Calculated properties

| Formula | System | Theory | Remark | Solute energy relative to that at its most favourable site in bulk Cu (negative values indicate a segregation tendency) [eV] |
|---|---|---|---|---|
| interstitial F solute at the asymmetric 52.2° Σ75 (3 -4 0)/(2 -11 10) boundary in fcc Cu | site ranked 45 of 62 by stability with a machine-learned interatomic potential (1 = most stable), 1.04 solute atoms/nm² | GGA-PBEsol | not checked against measurements; the solute changed the boundary's structure | -0.33 |